DFT results

Q: What does MACE-MPA-0 (machine-learned potential) give for a silver-for-copper substitution in LaNi4Cu [F-43m, #216] (substitution level 1/4)?
A: The energy of substitution is -0.05 eV.

Task: estimate the optB88-vdW result for a titanium-for-hafnium substitution in HfMoFe4 [F-43m, #216] (substitution level 1/4) (remark: doubtful: it includes the strain energy of another functional's geometry).
Answer: energy of substitution 0.04 eV